Within hybrid DFT (HSE06), AuCuSeS3 (No. 11) is found to have a calculated largest spacing between adjacent energy levels near the Fermi level of 1.209 eV and a calculated occupied-unoccupied gap of 1.209 eV. Within MGGAC, AgAt (F-43m) is found to have a calculated largest spacing between adjacent energy levels near the Fermi level of 1.461 eV and a calculated occupied-unoccupied gap of 1.461 eV. C substituting for O in Mg2GeO4 (Fd-3m) (1 in 32) was studied in hybrid DFT (HSE06), where its calculated largest spacing between adjacent energy levels near the Fermi level equals 3.781 eV, its calculated occupied-unoccupied gap equals 3.781 eV and its total magnetic moment per cell equals 2 μ_B. When Mg2GeO4 (spinel, Fd-3m) is measured, the optical gap is 5.1 eV (film, spectroscopic ellipsometry). As at the Te position (AsTe) (site 1 of 3) in WMoSTe3 (No. 8) (substitution level 1/12) was studied in hybrid DFT (HSE06), where its calculated largest spacing between adjacent energy levels near the Fermi level equals 0.289 eV and its calculated occupied-unoccupied gap equals 0.000 eV.